First-principles data

Crystal & System & Functional & Remark & Electric quadrupole coupling constant C_Q of the O-17 nucleus [MHz] \\
\hline
amorphous InGaZnO4 of low density (5.53 g/cm³) & O atom (bonded to 1 Ga and 2 Zn; 3.45 Å from the defect) at an O vacancy holding one H (charge +1; as H on metal; the missing O was bonded to 1 Ga and 2 Zn; nearest metals Ga at 1.7 Å, Zn at 2.0 Å, Ga at 3.0 Å, Zn at 3.1 Å and Ga at 3.7 Å) & HSE06 on r²SCAN geometries & such values missed their lab check; a learned potential made the glass & -5.74 \\